{"compound": "beryllium zinc telluride BeZn3Te4", "space_group": "P-43m", "method": "PET-MAD-S 1.6 (machine-learned potential)", "formation energy [eV per atom]": -0.56}
{"compound": "V4ZnAlC2", "space_group": "P-6m2", "system": "(11-20) surface, 7.2 Å film", "method": "r2SCAN meta-GGA", "density of states N(E) averaged over approximately EF ± 0.2 eV [states/eV per atom]": 0.740}
{"compound": "BaScIrO6", "space_group": "P312", "system": "(11-20) surface, 5.3 Å film", "method": "HSE06 hybrid DFT", "total magnetic moment per atom [μB per atom]": 0.00}
{"compound": "titanium aluminum antimonide Ti5AlSb2", "space_group": "C2/c", "method": "r2SCAN meta-GGA", "density of states N(E) averaged over approximately EF ± 0.4 eV [states/eV per atom]": 0.841}
{"compound": "cadmium mercury magnesium oxide CdHgMgO3", "space_group": "Cc", "method": "DFT (PBEsol)", "V/N [Å³/atom]": 15.0}
{"compound": "intermetallic Ni3Ga2Al (110) surface", "space_group": "P4/mmm", "system": "8.1 Å thick film", "method": "DFT (PBEsol)", "density of states N(E) averaged over approximately EF ± 0.2 eV [states/eV per atom]": 0.508}
{"compound": "zirconium cobalt germanide ZrCoGe", "space_group": "P4/nmm", "method": "r2SCAN meta-GGA", "density of states N(E) averaged over approximately EF ± 0.2 eV [states/eV per atom]": 0.747}
{"compound": "Al7P4As2Sb", "space_group": "R3m", "system": "neutral phosphorus vacancy defect (Vac_P) (site 3 of 4), calculated in a cell of 56 atoms", "method": "DFT (PBEsol)", "remark": "doubtful", "cell spin magnetic moment [μB]": 0.329, "highest spin moment of any atom [μB]": 0.036}
{"compound": "intermetallic Ti6Rh7Al16", "space_group": "Fm-3m", "system": "cadmium at the aluminum position (Cd_Al) (9-fold site), 1 out of 16", "method": "r2SCAN meta-GGA", "substitutional energy [eV]": 2.13}
{"compound": "intermetallic MnAgAl2 (110) surface", "space_group": "P4/mmm", "system": "7.9 Å thick film", "method": "HSE06 hybrid DFT", "vacuum work function [eV]": 4.54}
{"compound": "CaH4SeO6", "space_group": "C2/c", "system": "neutral oxygen vacancy defect (Vac_O) (next to 1 Se), 24-atom supercell, referenced to the pure elements", "method": "GAM", "defect formation energy [eV]": 0.87}
{"compound": "hafnium nickel silicide Hf2NiSi2", "space_group": "P4/mbm", "method": "MACE-MPA-0 (machine-learned potential)", "bulk elastic modulus [GPa]": 150}
{"compound": "intermetallic RhCo2Al4", "space_group": "R-3m", "system": "neutral cobalt vacancy defect (Vac_Co), calculated in a cell of 28 atoms", "method": "r2SCAN+rVV10", "density of states N(E) averaged over approximately EF ± 0.4 eV [states/eV per atom]": 0.472}
{"compound": "lithium oxide Li2O", "space_group": "Fm-3m", "system": "(311) facet, 9.7 Å thick film", "method": "r2SCAN+D3(BJ)-ATM", "CBM depth below vacuum [eV]": 1.25}
{"compound": "In4S3Se2Te", "space_group": "Cm", "system": "As substituting for Se (site 1 of 2), 1 in 6", "method": "r2SCAN meta-GGA", "density of states N(E) averaged over approximately EF ± 0.4 eV [states/eV per atom]": 0.256}
{"compound": "MgCdSeTe", "space_group": "R3m", "method": "r2SCAN meta-GGA", "lattice parameter along the a axis [angstrom]": 4.429, "cell length c [angstrom]": 21.76}